Compound & Case & Theory & Remark & sum of As atomic spin populations [electrons] & sum of C atomic spin populations [electrons] & sum of Ga atomic spin populations [electrons] \\
\hline
zinc-blende GaAs & complex of a C-for-As substitution and an As vacancy, charge +1, spin 1/2, about Cs symmetry & HSE06 & this charge is never the stable one & 0.23 & 0.00 & 0.77 \\